{"compound": "Ru4Rh2NiAl7", "space_group": "C2/m", "method": "HSE06 hybrid DFT", "average DOS within approximately ±0.4 eV of the Fermi level [states/eV per atom]": 0.201}
{"compound": "La3YSc2O6", "space_group": "C2/m", "system": "under uniaxial strain of -0.5% in the [001] direction", "method": "r2SCAN meta-GGA", "average DOS within approximately ±0.4 eV of the Fermi level [states/eV per atom]": 0.326, "E_strained − E_unstrained [meV per atom]": 0.232, "uniaxial stress σ (positive in tension) [GPa]": -0.707}
{"compound": "Hf3Fe2Ni", "space_group": "I4/mmm", "method": "HSE06 hybrid DFT", "average DOS within approximately ±0.4 eV of the Fermi level [states/eV per atom]": 0.436}
{"compound": "C14H4Te12", "space_group": "P-1", "system": "on the lattice of C14H4Se12", "method": "rVV10", "average DOS within approximately ±0.4 eV of the Fermi level [states/eV per atom]": 0.148}
{"compound": "GdScCu4", "space_group": "P2_1/m", "method": "r2SCAN meta-GGA", "average DOS within approximately ±0.4 eV of the Fermi level [states/eV per atom]": 0.629, "spin polarization near the Fermi level [%]": 2.16, "highest spin magnetic moment among all atomic sites [μ_B]": 6.895}
{"compound": "Ti4SnS6Se4", "space_group": "P3m1", "system": "external pressure of 0.5 GPa", "method": "DFT-LDA", "average DOS within approximately ±0.4 eV of the Fermi level [states/eV per atom]": 0.328}
{"compound": "Ba5V5O14", "space_group": "P-3m1", "system": "external pressure of 8 GPa", "method": "GGA-PBEsol", "average DOS within approximately ±0.4 eV of the Fermi level [states/eV per atom]": 0.385, "spin polarization near the Fermi level [%]": 45.29, "highest spin magnetic moment among all atomic sites [μ_B]": 1.517}
{"compound": "Ca4ZnCu5Al2", "space_group": "Amm2", "method": "r2SCAN meta-GGA", "average DOS within approximately ±0.4 eV of the Fermi level [states/eV per atom]": 0.446}
{"compound": "Y2BiTe", "space_group": "R-3m", "method": "r2SCAN meta-GGA", "average DOS within approximately ±0.4 eV of the Fermi level [states/eV per atom]": 0.413}
{"compound": "V2RuIrRh8", "space_group": "C2/m", "method": "optB88-vdW", "average DOS within approximately ±0.4 eV of the Fermi level [states/eV per atom]": 0.944}
{"compound": "P2TeSe8", "space_group": "C2/m", "method": "DFT-LDA", "average DOS within approximately ±0.4 eV of the Fermi level [states/eV per atom]": 0.219}
{"compound": "Sc8BiSbTe6", "space_group": "Fmm2", "system": "+2% uniaxial deformation along [010], cell otherwise fixed", "method": "HSE06 hybrid DFT", "average DOS within approximately ±0.4 eV of the Fermi level [states/eV per atom]": 0.469}
{"compound": "RuNi12Ga3", "space_group": "P4/mmm", "method": "GGA-PBEsol", "average DOS within approximately ±0.4 eV of the Fermi level [states/eV per atom]": 1.149, "spin polarization near the Fermi level [%]": -5.36, "highest spin magnetic moment among all atomic sites [μ_B]": 0.165}
{"compound": "LaMnPtGe2", "space_group": "I-4m2", "system": "-2% (001) biaxial strain", "method": "mBEEF", "average DOS within approximately ±0.4 eV of the Fermi level [states/eV per atom]": 0.417, "highest spin magnetic moment among all atomic sites [μ_B]": 3.866}
{"compound": "CoRuCu10", "space_group": "Cm", "system": "Imm2-ordered", "method": "GGA-PBEsol", "average DOS within approximately ±0.4 eV of the Fermi level [states/eV per atom]": 0.623, "spin polarization near the Fermi level [%]": -23.55, "highest spin magnetic moment among all atomic sites [μ_B]": 1.407, "energy relative to the ordered Cm structure [meV per atom]": -8.494}
{"compound": "Ba3Sc2HfO9", "space_group": "P-3m1", "system": "+1% (0001) biaxial strain", "method": "vdW-DF-cx", "average DOS within approximately ±0.4 eV of the Fermi level [states/eV per atom]": 0.800, "E_strained − E_unstrained [meV per atom]": 1.957, "average in-plane normal stress (+ tensile, − compressive) [GPa]": 2.370}